{"formula": "cubic In2O3", "case": "nitrogen–tin defect pair (N_{O}–Sn_{In}), charge +1, spin 1/2, on the In site with 6 O at a mean 2.18 Å, about C1 symmetry, nucleus: In with 5 O at 2.09 to 2.24 Å and 1 N at 2.51 Å, 2.51 Å from the atom with the most spin", "xc": "HSE06 hybrid DFT", "remark": "the isotropic part lacks core polarization", "principal ¹¹⁵In hyperfine value (smallest in size) [MHz]": -183, "principal ¹¹⁵In hyperfine value (middle in size) [MHz]": -221, "principal ¹¹⁵In hyperfine value (largest in size) [MHz]": -223}